Calculated properties

When a manganese-on-hafnium substitution (Mn_Hf) in hafnium zirconium oxide (HfZrO4) (P-1) (ordered phase of the alloy) is calculated with HSE06 (remark: the carriers may be the host's own; a charge may not be stable; this method missed its lab check), the maximum stable charge state, q_max is 3 e.
When the Ta-O pair (Ta on Nb's site and interstitial O) in Nb (Im-3m) (108-site supercell, 2.24 Å apart, sharing 4 host neighbours, O beside 5 Nb) is calculated with r2SCAN, the change in relaxation volume upon pair formation is -0.2 Å^3, the maximum host-atom displacement is 0.41 Å, the q_Bader(Ta) is 0.07 e, the d_min(Ta-Nb) is 2.88 Å, the displacement of Ta from the ideal lattice site is 0.08 Å and the q_Bader(O) is -1.38 e.
When an ordered monolayer of the phosphonic acid C12H27O3P (R-PO(OH)2 → RPO3H* + ½ H2, R = dodecyl) on bare θ-TaN(0001), ending in Ta (4.48 molecules/nm², 1 per cell) is calculated with optB88-vdW on rev-vdW-DF2 geometries (remark: this kind of calculation missed its lab check; such changes were mostly too negative; noisy by about 0.05 eV), the work function shift ΔΦ on coating is -3.24 eV.
When the band of the O-H stretch of weakly hydrogen-bonded OH bonded to Si (the higher in wavenumber of 2 such; 3 modes per cell) at the reacting site before the step O-H* + RuCpEt(CO)2 → O-Ru(C5H5)(CO)2* + C2H6 on (101) surface of α-cristobalite SiO2 with 4.9 Q³ silanols/nm² (simulation cell of 1.6 nm²) is calculated with rev-vdW-DF2 (remark: not checked against measurements), the surface-normal component of the infrared intensity per cell is 6.8 km/mol.